Calculated properties

Crystal  Symmetry  System  Method  Remark  Result
[TiO(C2H2O4)(H2O)4]²⁺ in aqueous solution  -  distorted octahedral, singlet, ligand bound by 1 carboxyl O, protonated at carboxyl O ×2; ligand, in any protonation state: oxalate  ωB97M-V/SMD//B3LYP-D4 with no outer waters  -  Ti–O(carboxy) WBI 0.13; titanium–oxo Wiberg bond order (WBO) 2.14; WBI_min(Ti–OH2) 0.38; max. WBI(Ti–OH2) 0.44
cubic diamond (C)  -  Ni_{C} center, net spin 0 μB at charge +2 and 1 μB at charge +1  HSE06  -  ΔQ (+2/+1) 1.03 amu^½ Å; largest atom displacement on changing charge state, +2/+1 0.11 Å
InGaZnO4 in a low-density amorphous state at 5.53 g/cm³  -  11 O atoms (those within 4 Å of the defect) at an O vacancy holding one H (charge +1; as H on metal; the missing O was bonded to 1 In, 1 Ga and 1 Zn; nearest metals Ga at 1.7 Å, Zn at 2.0 Å, In at 2.3 Å, Ga at 2.8 Å and Ga at 3.3 Å)  r2SCAN  not checked against measurements; a learned potential made the glass; includes a lasting rearrangement of the glass; without the cell's charged background, about 0.2 eV higher per unit of positive charge  initial-state contribution to the mean oxygen 1s binding-energy shift from the same atoms in the absence of the defect 0.24 eV
H4Li4Rh  I4/m, No. 87  r2SCAN structure  r2SCAN + SOC  -  resistivity–mean free path product for transport along a, constant-λ approximation 25.2 ×10⁻¹⁶ Ω m²; (ρ₀λ)_c, constant mean free path 14.9 ×10⁻¹⁶ Ω m²; resistivity × mean free path (constant MFP, based on direction-averaged conductivity) 20.5 ×10⁻¹⁶ Ω m²
SiHMe3 adsorbed on hydroxylated anatase TiO2(001), with 4.7 terminal OH per nm²  -  coverage 0.78 per nm², intact  r2SCAN+rVV10  not checked against measurements; the real surface's reconstruction is left out  binding energy to the surface (negative if bound) -0.48 eV
2H-WSe2 (P63/mmc) with V on 2% of the W sites (3.2×10²⁰ cm⁻³)  -  bulk layered crystal, periodic array of neutral dopants, at the undoped r2SCAN+rVV10 lattice, no spin-orbit coupling  r2SCAN on r2SCAN+rVV10 geometries  the same calculation in HSE06 missed its lab check  c-axis optical mass m*_opt (undoped host, rigid bands, same hole concentration) 0.962 mₑ; m*_opt ⊥ c (rigid-band model of the undoped host at the same hole density) 0.810 mₑ
amorphous In-Zn oxide (In:Zn = 1:2)  -  O atom (bonded to 4 Zn at 1.91 to 2.20 Å), defect-free, quenched sample 1  LAK on r2SCAN geometries  such values missed their lab check; a learned potential made the glass  C_Q(¹⁷O) 2.43 MHz
Si  -  B_{Si}-N_{Si}, charge -1, spin 1/2, about C3v symmetry, nucleus: Si with 4 Si at 2.35 to 2.36 Å, 3.42 Å from the atom with the most spin, mean of 3 alike  HSE06  sensitive to the k-mesh; the isotropic part lacks core polarization  Fermi-contact hyperfine coupling a for silicon-29 -54.7 MHz; axial spin-dipolar term b of the ²⁹Si A-tensor (A∥ = a_iso + 2b) -2.93 MHz
gaseous Mo(CO)5  -  name: pentacarbonylmolybdenum  binary-encounter-Bethe (BEB) theory on Hartree-Fock orbitals with an ωB97M-V threshold  not checked against measurements; its ionization threshold is unsure; Hartree-Fock's electronic state may differ from DFT's  10 eV total electron ionisation (EI) cross-section 0.932 Å²; 12 eV total electron ionisation (EI) cross-section 1.93 Å²; 15 eV total electron ionisation (EI) cross-section 3.17 Å²; 20 eV total electron ionisation (EI) cross-section 5.66 Å²; 30 eV total electron ionisation (EI) cross-section 11.1 Å²; 50 eV total electron ionisation (EI) cross-section 16.2 Å²
La-substituted wurtzite GaN (8.33% cation-site substitution)  -  (0001) film at -3% biaxial strain, one quasi-random Ga44La4N48 cell  r2SCAN+rVV10  -  mean atomic charge of Ga from Bader analysis 1.66 e; mean atomic charge of La from Bader analysis 1.83 e; mean atomic charge of N from Bader analysis -1.67 e
LaNi2AsN  Cmcm  r2SCAN structure, axes a < c < b  PBEsol + Boltzmann transport with a constant relaxation time  the same calculation in r2SCAN missed its lab check on Hall coefficients for a constant mean free path; a component's sign depends on the scattering that is assumed  295 K ordinary Hall coeff. (low field, B along a, − for electrons, + for holes) -1.01 ×10⁻¹⁰ m³/C; ordinary Hall coefficient R_0 at 295 K in a weak field parallel to b (negative for electron-like carriers) 0.219 ×10⁻¹⁰ m³/C; normal Hall coefficient at 295 K in a weak magnetic field parallel to c (negative for n-type conduction) -2.43 ×10⁻¹⁰ m³/C; direction-averaged ordinary low-field Hall coefficient R_H at 295 K (negative for electrons) -1.07 ×10⁻¹⁰ m³/C
hydroxylated (101) surface of α-cristobalite SiO2, 4.9 OH nm⁻², all single silanols  -  reaction O-Hf(MeCp)2(OMe)* + H2O → O-Hf(MeCp)2(OH)* + MeOH (co-reactant's ligand exchange; following O-H* + Hf(MeCp)2Me(OMe) → O-Hf(MeCp)2(OMe)* + CH4; the grafted Hf is bonded to one O of the surface), 1.63 nm² cell  r2SCAN+rVV10  -  transition-state Bader charge of the reacting Hf atom 2.42 e
SiI3CH2CHCH2* dissociation to CH2CHCH2* + SiI3* on CoSi2(111)-Si  -  -  harmonic transition-state theory on optB88-vdW//rev-vdW-DF2  the same calculation in rev-vdW-DF2 missed its lab check on barriers  log10 of the forward rate constant in s⁻¹ at 200 °C 2.0; log10 of the forward rate constant in s⁻¹ at 300 °C 4.1; log10 of the forward rate constant in s⁻¹ at 400 °C 5.6; lg(k_rev/s⁻¹) at 300 °C, site-normalised, unit coverages -3.6; log10 of the reactive sticking probability at 300 °C -8.3
NiSi  Pnma, No. 62  off-center H_Ni  r2SCAN  not checked against measurements  ΔE_f relative to the most stable H site (Ni-rich limit set by E_f = 0 for a native defect) 2.64 eV; ΔE_f relative to the most stable H site (Si-rich limit set by E_f = 0 for a native defect) 0.00 eV; formation energy relative to the most stable H site, at the midpoint of the chemical potential range 0.82 eV
the reaction Al(CH3)2ClF* → Al(CH3)ClF* + CH3* on Al/Ir-terminated IrAl(110)  -  -  RPBE//rev-vdW-DF2  the saddle has no imaginary mode on a rigid slab; the barrier may be too low, as DFT didn't follow the whole path; the top lies below the separated reactants or products  energy barrier for the surface reaction from the adsorbed initial state -0.01 eV
SiH2OC(CH3)(CHC(CH3)(O)) on the Co/Si-terminated CoSi(100) surface  -  -  rev-vdW-DF2  this method missed its lab check  reaction energy of formation from gaseous CH4, H2O, SiH4 and H2 2.02 eV